First-principles data

When interstitial H near the interface of amorphous Al2O3 on β-Ga2O3(-201) (0.0 Å into the β-Ga2O3 from interface 2, bonded to 1 O at charge +1, bonded to 1 Ga at charge -1) is calculated with DFT-HSE06 (remark: one site in one model; one charge is only metastable; the H stays a proton, with its electrons on the stack's own atoms; this method missed its lab check; includes rebonding), the vertical level above valence band of β-Ga2O3 (charge 0 to +1) is 2.96 eV, the relaxation energy after the vertical transition (charge 0 to +1) is 2.17 eV and the mass-weighted displacement ΔQ between the charge states (+1/0) is 5.8 amu^½ Å.